First-principles data

## MgZnSe2 (P-4m2, no. 115), N in an interstitial position, chemically ordered alloy
DD-RSH-CAM results
distance from the N atom to its nearest neighbour, Se (charge +2): 1.69 Å
distance from the N atom to its nearest neighbour, Se (charge +1): 1.71 Å
distance from the N atom to its nearest neighbour, Se (charge 0): 1.81 Å
distance from the N atom to its nearest neighbour, Zn (charge -1): 1.93 Å